Simulation summary

Task: estimate the TM result for B19 PtV in #51 (+3.6% uniaxial deformation along [100]) (remark: doubtful: the average over energy may be far from the value at the Fermi level itself, and can even change the other way).
Answer: mean density of states in a window of roughly ±0.2 eV centred on E$_F$ 1.029 states/eV per atom

Task: estimate the GGA-PBEsol result for ScCsSSe in #160 (remark: without LO-TO splitting).
Answer: maximum zone-center phonon frequency (no LO-TO splitting) 298 1/cm

Task: estimate the MS-B86bl result for CuCoLa$_2$Si$_4$ in #38 (remark: doubtful: it includes the strain energy of another functional's geometry).
Answer: formation enthalpy -0.65 eV/atom

Task: estimate the PET-MAD-S 1.6 (machine-learned potential) result for In$_4$NPSb$_2$ in #156.
Answer: atomic volume 27.1 Å3/atom

Q: What does vdW-DF-C09 give for GaRhZr in #194?
A: The mean density of states in a window of roughly ±0.2 eV centred on E$_F$ is 0.571 states/eV per atom and the relative energy vs. the P$\bar{6}$2m polymorph is 54.91 meV atom⁻¹.

Task: estimate the r²SCAN result for PdLaSi$_2$ in #63.
Answer: formation enthalpy -0.90 eV/atom

Q: What does OFR2 give for FeV$_3$ in #223?
A: The formation enthalpy is -0.17 eV/atom.

Task: estimate the GGA-PBEsol result for Pu4SeS3 in Pm-3m (+1.6% biaxial strain in the (001) plane).
Answer: net magnetic moment μ 2.82 Bohr magnetons per atom

Q: What does r²SCAN give for Ba4Co2AuZn in P-6m2, #187?
A: The net magnetic moment μ is 0.38 Bohr magnetons per atom.

Task: estimate the rVV10 result for β-acetonitrile (C$_2$H$_3$N) in #36 (at 2 gigapascals).
Answer: m$_h$* (harmonic average over directions) 1.470 m_e

Q: What does GGA-PBEsol give for GaKBr$_6$ in #1 (under uniaxial strain of -3% in the [001] direction, other dimensions fixed) (remark: doubtful)?
A: The electron band mass is 1.92 m_e.

Q: What does r²SCAN+rVV10 give for Ti$_4$TaS$_6$Se$_4$ in #156?
A: The atomic volume is 20.4 Å3/atom.